Simulation summary

AuSc, (110) film, about 14 Å thick, with manganese in place of the outermost scandium; PBEsol+DMFT; maximum long-time d-shell magnetic moment in the paramagnetic phase: 3.893 μB; maximum short-time (τ = 0) d-shell moment: 3.949 μB
MnAl (space group Pm-3m), Hg substituting for Al, 1 in 16; PBEsol+DMFT; maximum long-time d-shell magnetic moment in the paramagnetic phase: 2.090 μB; maximum short-time (τ = 0) d-shell moment: 2.657 μB
Ga4Mn3 (space group R-3m), (0001) surface, thickness t = 13.0 Å; PBEsol+DMFT; maximum long-time d-shell magnetic moment in the paramagnetic phase: 2.769 μB; maximum short-time (τ = 0) d-shell moment: 3.105 μB
NiRh2Co5 (space group Cm); PBEsol+DMFT; maximum long-time d-shell magnetic moment in the paramagnetic phase: 0.890 μB; maximum short-time (τ = 0) d-shell moment: 1.660 μB; quasiparticle mass enhancement: 2.126
D03 Fe3Ga (space group Fm-3m), Al substituting for Fe (next to 8 Fe), 1 in 24; PBEsol+DMFT; maximum long-time d-shell magnetic moment in the paramagnetic phase: 2.287 μB; maximum short-time (τ = 0) d-shell moment: 2.581 μB
W2VGeSi5 (space group Fmm2); PBEsol+DMFT; maximum long-time d-shell magnetic moment in the paramagnetic phase: 0.244 μB; maximum short-time (τ = 0) d-shell moment: 1.813 μB; quasiparticle mass enhancement: 1.139
ordered Sc2Co3In0.5Ga0.5 (space group P-3m1); PBEsol+DMFT; maximum long-time d-shell magnetic moment in the paramagnetic phase: 0.341 μB; maximum short-time (τ = 0) d-shell moment: 1.466 μB; quasiparticle mass enhancement: 1.530
Al3VZr2 (space group R-3m), Va_V⁰, periodic cell with 24 atoms; PBEsol+DMFT; maximum long-time d-shell magnetic moment in the paramagnetic phase: 0.806 μB; maximum short-time (τ = 0) d-shell moment: 2.105 μB
Nb2HfSi2 (space group P4/mbm), (100) surface, thickness t = 3.4 Å; PBEsol+DMFT; maximum long-time d-shell magnetic moment in the paramagnetic phase: 0.211 μB; maximum short-time (τ = 0) d-shell moment: 1.774 μB; quasiparticle mass enhancement: 1.083
delafossite CoPdO2; PBEsol+DMFT; maximum long-time d-shell magnetic moment in the paramagnetic phase: 0.095 μB; maximum short-time (τ = 0) d-shell moment: 1.031 μB
K2NaCrF6 (space group Fm-3m), (110) surface, 5.8 Å film; PBEsol+DMFT; maximum long-time d-shell magnetic moment in the paramagnetic phase: 2.922 μB; maximum short-time (τ = 0) d-shell moment: 3.005 μB
A-site-ordered spinel Cr4InCuS8, As_S (next to 3 Cr and 1 In), on 1 of 16 sublattice sites; PBEsol+DMFT; maximum long-time d-shell magnetic moment in the paramagnetic phase: 3.175 μB; maximum short-time (τ = 0) d-shell moment: 3.396 μB
FeCo2Si (space group Fm-3m), W_Fe, on 1 of 8 sublattice sites; PBEsol+DMFT; maximum long-time d-shell magnetic moment in the paramagnetic phase: 2.515 μB; maximum short-time (τ = 0) d-shell moment: 2.718 μB
L12 Co3Ta; PBEsol+DMFT; maximum long-time d-shell magnetic moment in the paramagnetic phase: 0.220 μB; maximum short-time (τ = 0) d-shell moment: 1.440 μB
Bi2O2Te (space group I4/mmm), Cu_Bi, on 1 of 10 sublattice sites; PBEsol+DMFT; maximum long-time d-shell magnetic moment in the paramagnetic phase: 0.844 μB; maximum short-time (τ = 0) d-shell moment: 0.941 μB
ordered Hf0.5Ti0.5N (space group I41/amd); PBEsol+DMFT; maximum long-time d-shell magnetic moment in the paramagnetic phase: 0.157 μB; maximum short-time (τ = 0) d-shell moment: 1.464 μB; quasiparticle mass enhancement: 1.196
HfZrNiSi3 (space group Pm); PBEsol+DMFT; maximum long-time d-shell magnetic moment in the paramagnetic phase: 0.090 μB; maximum short-time (τ = 0) d-shell moment: 1.046 μB; quasiparticle mass enhancement: 1.117
Ni2Co3Fe5 (space group C2/m); PBEsol+DMFT; maximum long-time d-shell magnetic moment in the paramagnetic phase: 2.427 μB; maximum short-time (τ = 0) d-shell moment: 2.682 μB
Pd3Te2 (space group R32), (0001) surface, thickness t = 7.9 Å; PBEsol+DMFT; maximum long-time d-shell magnetic moment in the paramagnetic phase: 0.049 μB; maximum short-time (τ = 0) d-shell moment: 0.746 μB; quasiparticle mass enhancement: 1.045
Cs2MnBr6 (space group Fm-3m); PBEsol+DMFT; maximum long-time d-shell magnetic moment in the paramagnetic phase: 3.437 μB; maximum short-time (τ = 0) d-shell moment: 3.639 μB
MnBaS2O8 (space group P321), V_O⁰ (3-fold site), periodic cell with 36 atoms; PBEsol+DMFT; maximum long-time d-shell magnetic moment in the paramagnetic phase: 4.858 μB; maximum short-time (τ = 0) d-shell moment: 4.873 μB
NiAs-type TiS, Co_Ti, on 1 of 18 sublattice sites; PBEsol+DMFT; maximum long-time d-shell magnetic moment in the paramagnetic phase: 1.636 μB; maximum short-time (τ = 0) d-shell moment: 1.843 μB
beta-MoGe2 (space group I4/mmm), Mn_Ge, 25% Mn substitution; PBEsol+DMFT; maximum long-time d-shell magnetic moment in the paramagnetic phase: 3.097 μB; maximum short-time (τ = 0) d-shell moment: 3.373 μB
Pd2FeSeS (space group Ima2); PBEsol+DMFT; maximum long-time d-shell magnetic moment in the paramagnetic phase: 0.490 μB; maximum short-time (τ = 0) d-shell moment: 1.843 μB; quasiparticle mass enhancement: 1.521